DFT results

PBE predicts that BaAuAl3 (I4mm) has a total magnetic moment per atom of 0.00 μ_B/atom.

r2SCAN predicts that BePt(CN)2 (R3m) has a total magnetic moment per atom of 0.00 μ_B/atom.

r2SCAN predicts that PaRu2Ga (Fm-3m) has a mass density of 12.23 g/cc, an E_coh per atom of 5.98 eV/atom and a DOS at EF of 0.377 per eV per atom.

r²SCAN+U+rVV10 gives SmTbMn2O6 (Pmc21) a formation energy per atom of -3.05 eV/atom.